First-principles data

4H-SiC covered by a-Ba2In2O5
functional: r²SCAN
remark: a learned potential made the glass
insulator mass density ρ: 5.607 g/cc
optical dielectric constant of the insulator: 3.683

ThN(100) on SrGd2O4(001)
functional: r2SCAN+rVV10 with HSE06 band edges
remark: this method failed a lab check: a barrier's change between two metals on one substrate; 4f levels left out
Schottky barrier Φn: 0.55 eV
Schottky barrier Φp: 4.54 eV

monolayer phosphorene in contact with Ti(10-11)
functional: r2SCAN+rVV10
remark: the sheet didn't stay whole
unrelaxed work of adhesion: 6.316 J/m2
sheet-to-surface distance: 1.64 angstrom
contact work function: 4.209 eV
shift of the vacuum level caused by the 2D overlayer: 0.388 eV

Nb(110) on top of molybdenum disilicide-structured WSi2(110)
functional: r2SCAN+rVV10
separation between the metal and substrate slabs: 2.24 angstrom

MgZnO (Mg fraction 0.25)/ZnO interface, coherently strained to (0001)-oriented In0.3125Al0.6875N
functional: HSE06 + SOC
remark: this method failed a lab check: barrier for holes
VBM of Mg0.25Zn0.75O relative to ZnO: -0.195 eV

I41md NbP(101) on I-42m Cu2CdGeTe4(001)
functional: r2SCAN+rVV10
shortest distance across the interface: 2.25 angstrom
interface dipole potential: -0.21 eV

Bi(0001) on top of rhombohedral trifluoride-structured AlF3(10−10)
functional: r2SCAN+rVV10
separation between the metal and substrate slabs: 2.53 angstrom

W(110) on top of TiSi2(111) (C49 type)
functional: r2SCAN+rVV10
remark: this method failed its lab check
interfacial cleavage energy: 4.32 J/m2
work of adhesion Wad (at most 2γ_metal): 4.32 J/m2
Young's contact angle: 84 degrees

InGaAs2(100) [zincblende (110)]/SiO2(100) (P41212) stack
functional: r2SCAN+rVV10
shortest distance across the interface: 1.81 angstrom

InSe(0001) (P63/mmc)/SrHBr(001) stack
functional: r2SCAN+rVV10
work of separation (WoS): 0.17 J/m2
shortest distance across the interface: 3.60 angstrom
interface dipole potential: -0.02 eV

LaScO3/KTaO3 on KTaO3(001)
functional: a dielectric-dependent hybrid + SOC
remark: this method failed a lab check: barrier for electrons
CBM of KTaO3 relative to LaScO3: -2.553 eV

amorphous La0.6Al0.4O0.91N0.39 on 4H-SiC
functional: r²SCAN
remark: a learned potential made the glass
insulator mass density ρ: 5.128 g/cc
optical dielectric constant of the insulator: 4.315

Ag3PS4(100) grown on Li2CeN2(0001)
functional: r2SCAN+rVV10 with HSE06 band edges
VBM of Ag3PS4 relative to Li2CeN2: -1.23 eV
CBM of Ag3PS4 relative to Li2CeN2: -1.61 eV

I41/a NbO2(100) on I41/amd YPO4(100)
functional: r2SCAN+rVV10
work of separation (WoS): 0.72 J/m2
shortest distance across the interface: 2.22 angstrom
interface dipole potential: -0.12 eV

AlSb(110) grown on InGaSb2(100) [zincblende (110)], fit 3
functional: r2SCAN+rVV10
remark: this method missed its lab check
VBM of AlSb relative to InGaSb2: -0.52 eV
CBM of AlSb relative to InGaSb2: 0.88 eV

P63/mmc Ru(10-10) on I4/mmm SnF4(001)
functional: r2SCAN+rVV10 with HSE06 band edges
remark: this method failed a lab check: a barrier's change between two metals on one substrate
Schottky barrier Φn: 0.01 eV
Schottky barrier Φp: 5.53 eV

Ta on BP(001)
functional: r²SCAN
interfacial energy: 0.23 J/m2

interface between crystalline TiAlC2 and a-ZrO2
functional: r2SCAN with HSE06 band edges
remark: a learned potential made the glass; doubtful
Schottky barrier Φp: 4.25 eV

tetragonal HfO2(101)/Pt(111) stack, which rearranged
functional: r2SCAN+rVV10
remark: this method missed its lab check
electronic contribution to the film's out-of-plane dielectric constant: 4.77

R-3m KNdS2(0001) on P21/m V2O5(001)
functional: r2SCAN+rVV10
work of separation (WoS): 0.60 J/m2
shortest distance across the interface: 2.59 angstrom
interface dipole potential: -4.92 eV

Co2Si(001)/Ir(111) stack
functional: r2SCAN+rVV10
work of separation (WoS): 4.72 J/m2
shortest distance across the interface: 2.37 angstrom
contact potential difference V_CPD: -0.89 eV

Ni(111) on top of rhombohedral perovskite-structured LaAlO3(10−10)
functional: r2SCAN+rVV10
remark: this method failed a lab check: a work of adhesion's change between two substrates
interfacial cleavage energy: 1.29 J/m2
work of adhesion Wad (at most 2γ_metal): 1.29 J/m2
Young's contact angle: 118 degrees

PdCoO2(01-15)/BaPd(010) stack
functional: r2SCAN+rVV10
work of separation (WoS): 2.23 J/m2
shortest distance across the interface: 2.43 angstrom
contact potential difference V_CPD: 2.18 eV

tetragonal BaTiO3(110) grown on La2Si2O7(011)
functional: r2SCAN+rVV10 with HSE06 band edges
VBM of BaTiO3 relative to La2Si2O7: -0.15 eV
CBM of BaTiO3 relative to La2Si2O7: -3.82 eV

F-43m AlAs(110) on I-42d CuInSe2(110), fit 2
functional: HSE06
remark: this method missed its lab check
VBM of AlAs relative to CuInSe2: -0.35 eV
CBM of AlAs relative to CuInSe2: 0.90 eV

Ba2CaWO6(112)/AlSb(110) stack
functional: r2SCAN+rVV10
work of separation (WoS): 1.14 J/m2
shortest distance across the interface: 1.75 angstrom
interface dipole potential: -1.20 eV

CuInTe2(110) grown on PbO(100)
functional: r2SCAN+rVV10 with HSE06 band edges
VBM of CuInTe2 relative to PbO: 0.54 eV
CBM of CuInTe2 relative to PbO: -1.53 eV

VB/AlGaN2(000-1) contact
functional: r²SCAN
interfacial energy: 2.21 J/m2

Tl(0001) on top of rock salt-structured KBr(001)
functional: r2SCAN+rVV10
remark: this method failed a lab check: a work of adhesion's change between two substrates
interfacial cleavage energy: 0.25 J/m2
work of adhesion Wad (at most 2γ_metal): 0.25 J/m2
Young's contact angle: 117 degrees

Cu2Sb/AlN(0001) contact
functional: r2SCAN with HSE06 band edges
remark: this method failed its lab check
Schottky barrier Φn: 2.01 eV
Schottky barrier Φp: 3.60 eV

MoSe2(0001) grown on SnO2(101)
functional: r2SCAN+rVV10 with HSE06 band edges
VBM of MoSe2 relative to SnO2: 2.73 eV
CBM of MoSe2 relative to SnO2: 1.28 eV

Lu3Si5/Si(100) contact, with segregated Zn
functional: r²SCAN
interfacial energy: 0.72 J/m2